First-principles data

According to r2SCAN ΔSCF on r2SCAN+rVV10 geometries, a Si atom (bonded to 3 C and Cl) of intact adsorbed SiMe3Cl on bare RuAl(110) (coverage 1.00 per nm²) (remark: not checked against measurements; at best metastable, as a reacted form is lower) has an initial-state part of the Si 2p3/2 shift (relative to Si bonded to 3 C and Cl in gaseous SiMe3Cl, after adding the adsorbate-free surface's work function) of 1.19 eV.
According to r2SCAN ΔSCF on r2SCAN+rVV10 geometries, a Si atom (bonded to O and 3 C) of intact adsorbed SiMe3(OMe) on clean NiSi(010) (Pnma setting, b the shortest axis) (surface concentration Γ = 0.89 nm⁻²) (remark: not checked against measurements; the thin slab distorts; the surface is metastable, as it has a lower form) has an initial-state part of the Si 2p3/2 shift (relative to Si bonded to O and 3 C in gaseous SiMe3(OMe), after adding the adsorbate-free surface's work function) of 2.29 eV.
According to r2SCAN ΔSCF on r2SCAN+rVV10 geometries, a Si atom (bonded to F and 3 C) of intact adsorbed SiMe3F on bare Ru(0001) surface (surface concentration Γ = 0.99 nm⁻²) (remark: not checked against measurements; at best metastable, as a reacted form is lower) has an initial-state part of the Si 2p3/2 shift (relative to Si bonded to F and 3 C in gaseous SiMe3F, after adding the adsorbate-free surface's work function) of 1.28 eV.
At the r2SCAN ΔSCF on r2SCAN+rVV10 geometries level, a Si atom (in C7H18NSi, which has no bond to the surface; bonded to N and 3 C) of reacted trimethyl(pyrrolidino)silane (turned into C7H18NSi (with H from the slab, with no bond to the surface)) on TiN(111) with a mixed O/OH termination (O:OH = 2:1) filling all sites of the next N layer (surface concentration Γ = 1.08 nm⁻²) (remark: not checked against measurements; an idealized termination; other products may be lower) shows an initial-state part of the Si 2p3/2 shift (relative to Si bonded to N and 3 C in gaseous SiMe3(NC4H8), after adding the adsorbate-free surface's work function) of 2.02 eV.
At the r2SCAN ΔSCF on r2SCAN+rVV10 geometries level, a surface Si atom (bonded to 3 Ge; 0.9 Å below the surface's top heavy atom) of uncovered (100) face of Si0.5Ge0.5, reconstructed into asymmetric dimers with primitive (2×2) periodicity (remark: one random arrangement of the alloy) shows an initial-state term of ΔEB(Si 2p3/2) relative to the substrate line of 0.49 eV.
According to r2SCAN ΔSCF on r2SCAN+rVV10 geometries, a Si atom (bonded to 4 F) of intact adsorbed SiF4 on clean AlN(10-10) (surface concentration Γ = 1.08 nm⁻²) (remark: not checked against measurements; at best metastable, as a reacted form is lower) has a Si 2p3/2 initial-state shift vs. Si bound to 4 F in SiF4(g) of 1.69 eV.
At the r2SCAN ΔSCF on r2SCAN+rVV10 geometries level, a Si atom (in ClHSi; bonded to H and Cl, and to N of the surface) of the adsorbed product of the step N-SiH2Cl* + H → N-SiHCl* + H2 (earlier: SiH2Cl2 binds at N-H and loses Cl as HCl) on β-Si3N4(0001) termination carrying 6.0 NH2 + 6.0 NH per nm² (surface concentration Γ = 0.67 nm⁻²) (remark: not checked against measurements; the product may have lower forms) shows an initial-state term of the Si 2p3/2 BE shift against Si with bonds to 2 H and 2 Cl in SiH2Cl2 vapour of -1.71 eV.